compound; symmetry; functional; result
YPdIn6; P4/mmm; r²SCAN; formation enthalpy -0.31 eV atom⁻¹
TlMn2Se4; P2/m; r2SCAN+rVV10; "ρλ product along the least favorable axis 49.5 ×10⁻¹⁶ Ω m²; degree of transport spin polarisation 100 %"
InPS4; C2221; r2SCAN+rVV10; "In 5s orbital occupancy per atom 1.0; occupied In 5s band center relative to the valence band maximum -6.22 eV; In 5p orbital occupancy per atom 1.5; P 3p orbital occupancy per atom 2.8; S 3p orbital occupancy per atom 4.5; occupied S 3p band center relative to the valence band maximum -2.43 eV"
TaV2N; C2/m; r²SCAN; "V–N nearest-neighbor distance 1.95 Å; Ta–N nearest-neighbor distance 2.20 Å"